compound, space group, system, functional, bulk modulus K [GPa]
CdPbSSe, R3̄m, -, PET-MAD-S 1.6 (machine-learned potential), 61
Cr₂CaSrO₈, I4̄m2, -, HSE06, 66
ordered Cs₁.₅Rb₀.₅S, P4̄m2, -, LDA, 21
InScNa₂Cl₆, R3, "R3 configuration, 50% heteroatomic pairs", SevenNet-0 (machine-learned potential), 18